Relaxed structures from a DFT study of these cases:
- an O vacancy with added 2 F near the interface of orthorhombic HfO2(100) on amorphous SiO2
- an O vacancy near the interface of orthorhombic HfO2(100) on amorphous SiO2

They can include metastable forms and reference structures, such as a clean host or a free molecule. Learned potentials proposed many of the starting structures, and made any amorphous part.

A periodic cell (F2Hf50O173Si37, charge +1, net moment 1 μB), relaxed in r2SCAN:
262
Lattice="11.2608 0 0 0.0512 11.2991 0 0 0 25.829" pbc="T T T"
O 9.637 7.986 -0.002
O 11.154 10.241 0.028
O 6.704 1.087 0.12
O 2.862 6.027 0.158
O 4.926 7.658 0.213
O 9.268 1.906 0.291
O 0.328 6.766 0.322
O 7.23 8.851 0.273
O 4.853 4.147 0.419
O 2.442 10.927 0.386
Hf 2.409 1.847 0.933
Hf 9.072 4.117 0.933
Hf 1.084 4.955 0.924
Hf 3.541 9.301 1.071
Hf 11.248 8.586 1.171
Hf 6.803 10.703 1.236
Hf 5.882 2.793 1.335
Hf 4.613 5.886 1.268
Hf 10.426 0.618 1.424
Hf 8.195 7.387 1.394
O 8.755 10.705 1.744
O 4.227 1.596 1.779
O 10.864 3.691 1.833
O 6.55 6.186 1.865
O 1.848 8.425 1.886
O 7.675 3.324 2.405
O 2.021 3.403 2.422
O 5.324 10.06 2.391
O 0.949 1.098 2.454
O 9.896 7.906 2.546
O 8.86 5.59 2.568
O 4.152 7.889 2.638
O 6.474 1.019 2.704
O 3.234 5.574 2.659
O 10.999 10.195 2.666
O 0.726 6.106 2.949
O 5.299 3.972 3.04
O 7.485 8.616 3.003
O 3.019 10.674 3.027
O 9.771 1.619 3.115
Hf 4.601 0.518 3.586
Hf 0.269 2.846 3.592
Hf 7.03 5.099 3.623
Hf 2.414 7.301 3.594
Hf 9.238 9.663 3.692
Hf 5.631 8.562 3.945
Hf 7.925 1.81 3.993
Hf 3.423 4.058 3.997
Hf 10.267 6.284 3.997
Hf 1.262 10.842 3.965
O 3.466 1.955 4.453
O 10.296 4.216 4.511
O 5.796 6.493 4.473
O 1.246 8.75 4.498
O 8.058 11.052 4.517
O 0.502 1.296 5.037
O 7.274 3.557 5.045
O 9.529 8.081 5.043
O 5.038 10.318 5.006
O 2.733 5.808 5.107
O 1.663 3.545 5.204
O 8.428 5.81 5.194
O 3.923 8.052 5.238
O 10.666 10.345 5.243
O 6.137 1.295 5.274
O 4.65 4.244 5.72
O 0.152 6.506 5.735
O 6.911 8.787 5.687
O 2.432 11.044 5.728
O 9.115 2.011 5.758
Hf 2.285 1.801 6.25
Hf 4.552 6.322 6.247
Hf 0.071 8.608 6.239
Hf 6.821 10.853 6.248
Hf 9.076 4.073 6.254
Hf 10.327 0.628 6.591
Hf 5.854 2.865 6.611
Hf 1.359 5.12 6.633
Hf 8.085 7.406 6.568
Hf 3.62 9.638 6.586
O 6.395 6.203 7.11
O 1.906 8.48 7.112
O 8.645 10.77 7.15
O 4.108 1.741 7.155
O 10.89 3.945 7.166
O 0.833 1.147 7.644
O 9.866 7.946 7.633
O 5.379 10.192 7.614
O 7.628 3.417 7.703
O 3.15 5.63 7.669
O 8.761 5.66 7.811
O 4.247 7.933 7.846
O 11.029 10.183 7.805
O 6.495 1.143 7.895
O 1.983 3.377 7.887
O 7.5 8.496 8.34
O 9.733 1.706 8.417
O 5.277 3.92 8.406
O 0.766 6.238 8.36
O 3.033 10.759 8.365
Hf 2.473 7.437 8.847
Hf 4.699 0.626 8.872
Hf 0.179 2.861 8.907
Hf 6.941 5.194 8.872
Hf 9.222 9.711 8.852
Hf 3.457 4.014 9.248
Hf 10.156 6.419 9.151
Hf 5.68 8.629 9.245
Hf 1.19 10.854 9.192
Hf 7.888 1.907 9.29
O 5.647 6.525 9.684
O 1.212 8.79 9.663
O 10.348 4.352 9.838
O 7.998 11.107 9.809
O 3.491 1.936 9.891
O 2.741 5.801 10.188
O 9.534 8.156 10.22
O 5.085 10.402 10.186
O 0.566 1.289 10.262
O 7.279 3.691 10.383
O 8.393 5.932 10.376
O 10.629 10.44 10.352
O 6.097 1.446 10.544
O 1.648 3.539 10.528
O 3.839 8.127 10.558
O 9.115 2.171 11.031
O 11.265 6.579 10.996
O 6.834 8.816 10.97
O 4.591 4.24 11.058
O 2.307 10.883 11.15
Hf 4.464 6.342 11.427
Hf 0.044 8.717 11.402
Hf 2.27 1.635 11.525
Hf 9.037 4.234 11.467
Hf 6.569 10.882 11.534
Hf 1.268 5.231 11.568
Hf 8.178 7.526 11.823
Hf 10.187 0.644 11.873
O 8.528 10.762 11.963
Hf 5.959 3.005 12.05
O 6.373 6.262 12.153
O 1.709 8.264 12.313
Hf 3.28 9.432 12.273
O 10.928 3.962 12.441
F 0.672 1.336 12.789
O 2.789 5.913 12.755
O 3.626 1.17 12.915
O 8.815 5.758 12.949
O 9.853 8.141 12.866
O 10.953 10.272 12.941
O 5.11 10.338 13.024
O 6.217 1.17 13.056
O 7.544 3.742 13.167
O 4.594 7.587 13.211
O 2.03 3.398 13.254
O 7.26 8.19 13.541
F 9.466 1.239 13.566
O 4.738 3.458 13.587
Si 6.099 7.111 13.585
Si 4.871 0.512 13.743
Si 0.49 3.826 13.825
Si 10.292 9.233 14.009
Si 7.876 5.078 14.121
O 0.784 5.428 14.129
O 2.714 9.824 14.168
Si 3.348 3.504 14.345
Si 2.327 6.057 14.346
O 6.535 5.903 14.617
O 0.285 8.669 14.831
O 11.193 2.838 14.879
O 3.163 4.922 15.11
O 9.137 9.583 15.08
O 2.441 7.394 15.178
Si 1.853 8.918 15.171
O 4.831 0.678 15.365
O 2.947 2.369 15.426
O 8.803 4.95 15.438
O 0.421 0.339 15.918
Si 11.108 1.828 16.137
Si 4.16 1.82 16.35
O 9.503 7.352 16.424
O 9.547 1.674 16.506
O 5.097 3.147 16.523
Si 9.172 8.944 16.592
Si 9.431 5.764 16.716
O 1.783 9.533 16.682
O 10.838 5.026 17.062
Si 0.559 10.509 17.108
O 0.635 2.64 17.302
O 7.526 3.106 17.295
O 10.402 9.716 17.335
O 7.749 9.137 17.385
Si 6.065 3.583 17.747
O 3.708 1.381 17.846
Si 8.734 2.187 17.797
Si 11.115 3.801 18.117
O 8.627 5.556 18.081
O 6.094 5.154 18.16
O 0.81 0.043 18.463
O 8.129 0.92 18.58
O 9.76 3.088 18.685
Si 7.065 8.907 18.867
O 5.597 2.72 19.029
Si 7.347 5.808 19.001
O 5.453 9.038 19.153
Si 4.273 1.842 19.323
O 0.741 4.302 19.338
O 7.331 7.381 19.279
O 1.308 6.885 19.666
Si 8.441 0.095 19.929
O 7.781 9.951 19.869
Si 0.345 10.936 19.942
O 0.576 9.355 20.001
O 4.711 0.526 20.124
O 10.059 11.232 20.118
O 3.318 2.673 20.356
O 7.505 5.073 20.424
Si 1.2 5.428 20.366
O 3.092 8.73 20.412
Si 1.558 8.227 20.543
Si 4.7 8.776 20.588
O 2.664 5.113 20.939
O 1.051 0.451 21.094
O 7.939 0.96 21.172
O 5.115 4.361 21.166
O 5.202 7.417 21.319
Si 3.606 3.91 21.405
O 0.193 5.515 21.636
Si 4.71 0.17 21.709
Si 6.605 4.631 21.689
O 5.105 9.902 21.687
O 1.054 7.947 22.065
O 7.239 3.284 22.287
O 3.29 0.418 22.378
Si 7.245 1.685 22.397
Si 1.719 0.665 22.531
O 5.757 1.078 22.538
O 6.497 5.773 22.836
Si 0.443 6.623 22.797
Si 5.463 7.021 22.87
O 3.429 3.668 23.007
O 1.429 2.147 23.122
O 4.076 6.701 23.627
O 1.232 10.896 23.64
O 8.112 1.391 23.744
O 10.343 6.765 23.65
O 6.172 8.223 23.722
O 1.6 6.216 23.837
Si 2.549 2.854 24.1
Si 2.808 6.963 24.631
O 3.339 1.745 24.951
O 2.632 8.489 25.141
Si 7.909 1.922 25.231
Si 10.136 6.436 25.237
Si 5.863 8.688 25.217
Si 1.143 11.078 25.224
O 1.889 3.583 25.458
O 10.632 4.781 25.486
O 7.416 3.423 25.593
O 5.19 10.113 25.602
O 0.589 1.248 25.753
O 8.593 5.891 25.794

A periodic cell (F2Hf50O173Si37, charge +2), relaxed in HSE06:
262
Lattice="11.2608 0 0 0.0512 11.2991 0 0 0 25.829" pbc="T T T"
O 9.647 7.969 0.003
O 11.166 10.232 0.04
O 6.726 1.078 0.143
O 2.868 6.018 0.14
O 4.941 7.663 0.211
O 9.281 1.898 0.289
O 0.337 6.755 0.313
O 7.244 8.846 0.276
O 4.876 4.14 0.437
O 2.45 10.921 0.382
Hf 2.421 1.832 0.928
Hf 9.086 4.104 0.93
Hf 1.091 4.948 0.915
Hf 3.551 9.29 1.054
Hf 4.622 5.888 1.246
Hf 11.261 8.569 1.166
Hf 6.815 10.688 1.246
Hf 5.9 2.782 1.343
Hf 10.436 0.605 1.422
Hf 8.204 7.374 1.391
O 4.238 1.597 1.793
O 10.876 3.701 1.845
O 8.766 10.703 1.765
O 6.553 6.182 1.877
O 1.861 8.424 1.89
O 7.689 3.319 2.416
O 2.032 3.393 2.432
O 5.335 10.06 2.405
O 0.951 1.094 2.46
O 9.903 7.901 2.544
O 8.863 5.587 2.574
O 4.167 7.886 2.633
O 6.487 1.011 2.721
O 3.256 5.567 2.652
O 11.013 10.184 2.667
O 0.743 6.115 2.945
O 7.497 8.621 3
O 3.03 10.684 3.033
O 9.787 1.618 3.117
O 5.319 3.954 3.059
Hf 4.608 0.508 3.582
Hf 0.28 2.836 3.586
Hf 7.037 5.087 3.617
Hf 2.43 7.288 3.575
Hf 9.25 9.654 3.684
Hf 5.643 8.555 3.941
Hf 7.941 1.801 3.996
Hf 3.439 4.046 3.985
Hf 10.279 6.274 3.986
Hf 1.273 10.839 3.959
O 3.494 1.952 4.476
O 10.322 4.218 4.523
O 5.824 6.496 4.488
O 1.279 8.751 4.497
O 8.095 11.051 4.549
O 0.526 1.289 5.045
O 9.554 8.067 5.041
O 5.066 10.316 5.02
O 7.3 3.551 5.056
O 2.762 5.799 5.101
O 1.685 3.537 5.208
O 8.448 5.801 5.197
O 3.949 8.05 5.24
O 10.68 10.337 5.239
O 6.173 1.289 5.303
O 4.673 4.243 5.723
O 0.184 6.503 5.722
O 6.941 8.791 5.688
O 2.454 11.04 5.731
O 9.146 2.016 5.759
Hf 2.305 1.79 6.243
Hf 9.101 4.068 6.243
Hf 4.566 6.315 6.235
Hf 0.112 8.59 6.205
Hf 6.845 10.841 6.248
Hf 10.347 0.624 6.583
Hf 5.868 2.867 6.607
Hf 1.383 5.114 6.623
Hf 8.095 7.387 6.551
Hf 3.645 9.632 6.581
O 6.407 6.209 7.12
O 1.935 8.481 7.116
O 4.133 1.748 7.175
O 10.909 3.962 7.181
O 8.655 10.792 7.218
O 0.84 1.146 7.649
O 9.89 7.934 7.621
O 5.403 10.196 7.636
O 7.642 3.428 7.714
O 3.165 5.631 7.67
O 8.769 5.663 7.814
O 11.077 10.163 7.768
O 6.529 1.14 7.935
O 2.001 3.372 7.89
O 4.266 7.939 7.853
O 7.521 8.499 8.338
O 9.744 1.726 8.405
O 5.299 3.925 8.412
O 0.787 6.244 8.351
O 3.063 10.77 8.36
Hf 2.488 7.431 8.842
Hf 9.312 9.629 8.779
Hf 4.717 0.634 8.861
Hf 0.191 2.863 8.894
Hf 6.944 5.207 8.87
Hf 10.183 6.391 9.147
Hf 3.474 4.01 9.247
Hf 5.694 8.623 9.242
Hf 1.226 10.837 9.179
Hf 7.901 1.979 9.277
O 5.667 6.548 9.699
O 1.222 8.784 9.666
O 3.538 1.935 9.921
O 10.401 4.378 9.855
O 8.137 11.089 9.93
O 2.755 5.79 10.186
O 9.534 8.136 10.215
O 5.067 10.408 10.211
O 0.593 1.282 10.257
O 10.657 10.431 10.3
O 7.293 3.692 10.389
O 8.409 5.916 10.374
O 1.676 3.52 10.525
O 6.158 1.412 10.568
O 3.839 8.125 10.569
O 9.2 2.228 10.963
O 11.28 6.587 10.992
O 6.856 8.865 10.976
O 4.613 4.247 11.06
O 2.308 10.883 11.154
O 8.444 11.015 11.341
Hf 4.45 6.342 11.436
Hf 11.282 8.706 11.39
Hf 2.292 1.634 11.525
Hf 9.055 4.243 11.476
Hf 1.264 5.211 11.55
Hf 6.423 10.842 11.603
Hf 10.27 0.679 11.771
Hf 8.16 7.498 11.81
Hf 5.963 2.997 12.062
O 6.364 6.284 12.154
O 1.663 8.29 12.334
Hf 3.234 9.418 12.308
O 10.943 3.995 12.455
F 0.675 1.339 12.784
O 2.738 5.939 12.754
O 9.81 8.141 12.851
O 10.796 10.283 12.873
O 3.59 1.159 12.951
O 8.801 5.764 12.953
O 6.166 1.154 13.085
O 5.057 10.338 13.091
O 7.536 3.756 13.162
O 4.576 7.584 13.213
O 2.027 3.42 13.271
F 9.304 1.127 13.38
O 7.229 8.226 13.507
O 4.726 3.443 13.576
Si 6.087 7.132 13.584
Si 4.821 0.527 13.803
Si 0.489 3.835 13.851
Si 10.227 9.243 13.997
Si 7.862 5.089 14.127
O 0.776 5.411 14.213
O 2.681 9.834 14.189
Si 3.351 3.53 14.356
Si 2.303 6.068 14.361
O 6.53 5.929 14.608
O 11.138 2.798 14.826
O 0.247 8.73 14.792
O 3.204 4.963 15.09
O 9.077 9.573 15.07
O 2.385 7.413 15.18
Si 1.806 8.937 15.187
O 4.789 0.691 15.412
O 2.938 2.41 15.441
O 8.777 4.959 15.444
O 0.374 0.349 15.92
Si 11.072 1.84 16.13
Si 4.128 1.85 16.388
O 9.469 7.358 16.415
O 9.514 1.703 16.496
O 5.085 3.157 16.547
Si 9.122 8.943 16.589
Si 9.403 5.775 16.726
O 1.718 9.545 16.693
O 10.811 5.049 17.068
Si 0.495 10.526 17.116
O 0.613 2.675 17.259
O 7.502 3.093 17.337
O 10.346 9.724 17.318
O 7.704 9.128 17.38
Si 8.728 2.189 17.814
Si 6.047 3.582 17.78
O 3.663 1.41 17.87
Si 11.102 3.818 18.109
O 8.597 5.563 18.082
O 6.075 5.152 18.183
O 0.713 0.078 18.462
O 8.181 0.903 18.596
O 9.76 3.096 18.681
Si 7.037 8.903 18.871
Si 7.328 5.812 19.017
O 5.567 2.718 19.05
O 5.428 9.028 19.156
Si 4.243 1.848 19.347
O 0.741 4.299 19.326
O 7.315 7.383 19.286
O 1.294 6.872 19.652
O 0.606 9.354 19.938
O 7.751 9.952 19.864
Si 8.439 0.077 19.953
Si 0.324 10.924 19.953
O 4.674 0.525 20.132
O 10.04 11.165 20.206
O 3.299 2.678 20.382
O 7.489 5.074 20.436
Si 1.194 5.421 20.359
O 3.084 8.691 20.424
Si 1.545 8.214 20.522
Si 4.685 8.765 20.593
O 2.658 5.117 20.932
O 1.054 0.427 21.095
O 7.925 0.964 21.173
O 5.104 4.36 21.199
O 5.21 7.419 21.327
Si 3.591 3.918 21.418
O 0.192 5.507 21.632
Si 4.694 0.164 21.713
Si 6.598 4.629 21.704
O 5.079 9.898 21.686
O 0.998 7.957 22.032
O 7.226 3.278 22.297
O 3.282 0.416 22.396
Si 7.233 1.681 22.4
Si 1.71 0.649 22.534
O 5.75 1.064 22.535
O 6.501 5.774 22.847
Si 0.429 6.629 22.779
Si 5.474 7.025 22.873
O 3.391 3.675 23.014
O 1.413 2.124 23.134
O 4.091 6.713 23.636
O 10.338 6.747 23.65
O 1.228 10.881 23.645
O 8.098 1.384 23.747
O 6.186 8.227 23.723
O 1.602 6.256 23.813
Si 2.531 2.841 24.099
Si 2.814 6.966 24.621
O 3.335 1.745 24.953
Si 7.919 1.911 25.233
Si 10.144 6.424 25.234
O 2.645 8.486 25.152
Si 5.881 8.688 25.215
Si 1.149 11.068 25.224
O 1.883 3.566 25.465
O 10.639 4.773 25.492
O 7.428 3.408 25.609
O 5.211 10.108 25.617
O 0.598 1.233 25.764
O 8.607 5.879 25.805

A periodic cell (F2Hf50O173Si37, charge +1, net moment 1 μB), relaxed in HSE06:
262
Lattice="11.2608 0 0 0.0512 11.2991 0 0 0 25.829" pbc="T T T"
O 9.644 7.975 0.007
O 11.166 10.229 0.038
O 6.718 1.081 0.131
O 2.869 6.019 0.151
O 4.937 7.655 0.218
O 9.276 1.905 0.287
O 0.336 6.763 0.321
O 7.239 8.849 0.271
O 4.874 4.153 0.421
O 2.447 10.925 0.387
Hf 2.406 1.837 0.935
Hf 9.078 4.113 0.935
Hf 1.09 4.955 0.93
Hf 3.548 9.297 1.075
Hf 11.253 8.574 1.18
Hf 6.807 10.694 1.244
Hf 5.888 2.792 1.337
Hf 4.617 5.883 1.271
Hf 10.426 0.608 1.423
Hf 8.196 7.381 1.395
O 4.227 1.609 1.785
O 10.867 3.707 1.843
O 8.758 10.708 1.751
O 6.55 6.191 1.877
O 1.853 8.433 1.895
O 7.673 3.327 2.409
O 2.017 3.397 2.425
O 5.321 10.063 2.396
O 0.941 1.097 2.454
O 9.89 7.906 2.55
O 8.855 5.593 2.573
O 4.153 7.886 2.639
O 6.472 1.019 2.705
O 3.224 5.571 2.653
O 10.997 10.191 2.668
O 0.725 6.124 2.949
O 5.299 3.986 3.035
O 7.484 8.631 2.993
O 3.019 10.687 3.027
O 9.773 1.625 3.107
Hf 4.6 0.517 3.585
Hf 0.265 2.84 3.592
Hf 7.029 5.097 3.625
Hf 2.414 7.298 3.594
Hf 9.237 9.66 3.693
Hf 5.633 8.56 3.947
Hf 7.927 1.807 3.994
Hf 3.424 4.056 3.994
Hf 10.265 6.281 4.001
Hf 1.262 10.837 3.966
O 3.476 1.962 4.46
O 10.306 4.223 4.519
O 5.807 6.5 4.481
O 1.256 8.755 4.505
O 8.069 11.058 4.521
O 0.509 1.291 5.035
O 7.282 3.555 5.045
O 9.535 8.078 5.045
O 5.045 10.317 5.005
O 2.741 5.804 5.104
O 1.668 3.543 5.203
O 8.434 5.807 5.199
O 3.932 8.05 5.24
O 10.672 10.341 5.243
O 6.149 1.295 5.275
O 4.659 4.25 5.713
O 0.162 6.512 5.73
O 6.923 8.794 5.678
O 2.442 11.05 5.721
O 9.126 2.017 5.751
Hf 2.286 1.797 6.246
Hf 4.554 6.318 6.245
Hf 0.071 8.604 6.24
Hf 6.824 10.851 6.245
Hf 9.078 4.069 6.255
Hf 10.325 0.624 6.59
Hf 5.855 2.864 6.61
Hf 1.359 5.119 6.631
Hf 8.085 7.405 6.57
Hf 3.619 9.636 6.583
O 6.396 6.214 7.117
O 1.906 8.493 7.117
O 4.109 1.755 7.158
O 10.891 3.957 7.174
O 8.646 10.78 7.154
O 0.829 1.15 7.639
O 9.862 7.948 7.635
O 5.376 10.197 7.608
O 7.625 3.42 7.702
O 3.145 5.635 7.666
O 8.757 5.663 7.813
O 4.242 7.939 7.846
O 11.022 10.187 7.806
O 6.491 1.15 7.892
O 1.98 3.381 7.886
O 7.5 8.508 8.332
O 9.735 1.716 8.408
O 5.279 3.931 8.399
O 0.768 6.247 8.352
O 3.034 10.771 8.354
Hf 2.47 7.436 8.844
Hf 4.697 0.626 8.861
Hf 0.179 2.859 8.903
Hf 6.94 5.191 8.871
Hf 9.213 9.714 8.854
Hf 3.459 4.011 9.245
Hf 10.159 6.417 9.151
Hf 5.679 8.627 9.241
Hf 1.191 10.847 9.187
Hf 7.891 1.899 9.29
O 5.653 6.531 9.685
O 1.215 8.793 9.664
O 10.368 4.36 9.85
O 8.014 11.116 9.828
O 3.502 1.941 9.893
O 2.745 5.798 10.186
O 9.535 8.155 10.218
O 5.094 10.405 10.172
O 0.575 1.285 10.253
O 7.291 3.687 10.382
O 8.402 5.927 10.376
O 10.637 10.438 10.351
O 6.104 1.448 10.538
O 1.659 3.534 10.526
O 3.842 8.128 10.556
O 9.134 2.179 11.021
O 4.601 4.247 11.049
O 11.275 6.585 10.987
O 6.838 8.824 10.959
O 2.316 10.884 11.144
Hf 4.462 6.344 11.422
Hf 0.04 8.715 11.399
Hf 2.275 1.628 11.516
Hf 9.043 4.234 11.47
Hf 6.56 10.885 11.522
Hf 1.265 5.225 11.56
Hf 8.173 7.526 11.818
Hf 10.194 0.643 11.865
Hf 5.961 3.009 12.042
O 8.527 10.754 11.952
O 6.372 6.272 12.149
O 1.703 8.274 12.31
Hf 3.274 9.427 12.28
O 10.937 3.982 12.454
F 0.67 1.342 12.774
O 2.774 5.918 12.753
O 3.619 1.173 12.918
O 8.81 5.764 12.946
O 9.85 8.141 12.862
O 10.937 10.27 12.94
O 6.209 1.173 13.043
O 5.102 10.349 13.014
O 7.54 3.756 13.16
O 4.591 7.586 13.202
O 2.032 3.405 13.261
F 9.453 1.241 13.543
O 7.251 8.198 13.529
O 4.735 3.455 13.572
Si 6.096 7.119 13.576
Si 4.866 0.52 13.737
Si 0.498 3.83 13.837
Si 10.289 9.228 14.008
Si 7.868 5.09 14.114
O 0.791 5.42 14.163
O 2.716 9.815 14.175
Si 3.355 3.509 14.341
Si 2.328 6.055 14.349
O 6.529 5.914 14.607
O 0.284 8.672 14.827
O 11.193 2.832 14.876
O 3.185 4.929 15.1
O 9.134 9.569 15.08
O 2.436 7.391 15.181
Si 1.849 8.915 15.174
O 4.833 0.683 15.357
O 2.958 2.379 15.425
O 8.785 4.966 15.437
O 0.413 0.347 15.931
Si 11.102 1.834 16.142
Si 4.167 1.822 16.344
O 9.498 7.352 16.436
O 9.543 1.684 16.51
O 5.108 3.142 16.519
Si 9.168 8.941 16.594
Si 9.417 5.766 16.72
O 1.772 9.536 16.68
O 10.819 5.026 17.067
Si 0.549 10.511 17.112
O 0.625 2.651 17.302
O 7.522 3.096 17.313
O 10.397 9.715 17.33
O 7.748 9.136 17.388
Si 6.062 3.579 17.75
O 3.712 1.383 17.837
Si 8.735 2.184 17.807
Si 11.102 3.806 18.12
O 8.613 5.556 18.081
O 6.088 5.15 18.158
O 0.79 0.043 18.469
O 8.151 0.913 18.592
O 9.756 3.087 18.69
Si 7.059 8.905 18.866
O 5.584 2.723 19.028
Si 7.335 5.808 19.001
O 5.448 9.033 19.154
Si 4.264 1.843 19.316
O 0.725 4.303 19.343
O 7.321 7.379 19.273
O 1.301 6.873 19.664
Si 8.445 0.083 19.94
O 7.768 9.95 19.869
Si 0.341 10.921 19.947
O 0.591 9.346 19.979
O 4.696 0.53 20.118
O 10.055 11.193 20.143
O 3.311 2.674 20.346
O 7.485 5.076 20.424
Si 1.193 5.422 20.369
O 3.091 8.7 20.409
Si 1.556 8.214 20.535
Si 4.694 8.77 20.586
O 2.659 5.104 20.928
O 1.044 0.429 21.105
O 7.952 0.955 21.18
O 5.105 4.349 21.189
O 5.207 7.424 21.327
Si 3.593 3.901 21.404
O 0.198 5.512 21.645
Si 4.7 0.172 21.7
Si 6.597 4.628 21.693
O 5.081 9.905 21.679
O 1.034 7.949 22.051
O 7.237 3.279 22.279
O 3.285 0.431 22.375
Si 7.245 1.682 22.395
Si 1.712 0.653 22.538
O 5.759 1.069 22.522
O 6.497 5.773 22.835
Si 0.442 6.628 22.797
Si 5.468 7.024 22.874
O 3.392 3.655 22.999
O 1.407 2.127 23.133
O 4.086 6.707 23.634
O 1.242 10.88 23.648
O 8.102 1.392 23.746
O 10.347 6.759 23.657
O 6.177 8.224 23.726
O 1.609 6.243 23.83
Si 2.526 2.842 24.101
Si 2.82 6.966 24.636
O 3.325 1.743 24.951
Si 7.914 1.918 25.235
Si 10.144 6.431 25.243
O 2.65 8.487 25.154
Si 5.871 8.684 25.221
Si 1.149 11.068 25.229
O 1.879 3.573 25.463
O 10.636 4.783 25.496
O 7.423 3.415 25.601
O 5.201 10.106 25.614
O 0.59 1.233 25.756
O 8.603 5.887 25.803
